First-principles data

triclinic CaO5PdV in No. 2 by r2SCAN => mean phonon frequency 364 cm⁻¹, Θ_D from the first moment of the phonon DOS 699 K, maximum phonon gap 21 cm⁻¹, zero-point energy (ZPE) 67.8 meV atom⁻¹, constant-volume specific heat capacity at 298 K 0.546 kJ/(kg K)